Calculated properties

| Compound | System | Method | Remark | Result |
|---|---|---|---|---|
| antipolar Pbca-Hf0.5Zr0.5O2 with 6.25% of the host cations replaced by barium and 3.12% of the oxygen sites left vacant to compensate | on a (111) polar-phase template at +2% epitaxial strain, in its own energetically favored orientation, one Hf15Zr15Ba2O62 quasirandom configuration | HSE06 on r²SCAN+rVV10 geometries | not checked against measurements | calculated bandgap energy (counting any defect levels) 5.4 eV |
| Zn-doped wurtzite BeO with Zn on 50% of cation sites | zero stress, single Be24Zn24O48 SQS, lowest-energy unconstrained switching path found, 48 f.u. reversed | HSE06 on r²SCAN+rVV10 geometries | - | calculated bandgap energy (at the transition state) 4.0 eV |
| Ti-doped wurtzite ZnO with Ti on 4.17% of cation sites and charge-compensating vacancies on 4.17% of cation sites | zero external stress, single Zn44Ti2O48 SQS cell, concerted ferroelectric switching via layered hexagonal geometry | HSE06 on r²SCAN+rVV10 geometries | - | calculated bandgap energy (at the transition state) 2.9 eV |
| ZnO:Na (rock salt, 4.17 cation% Na, 2.08% of O sites vacant for charge compensation) | zero stress, one Zn46Na2O47 special quasirandom structure (SQS) | HSE06 on r²SCAN+rVV10 geometries | this method missed its lab check | calculated bandgap energy (counting any defect levels) 2.4 eV |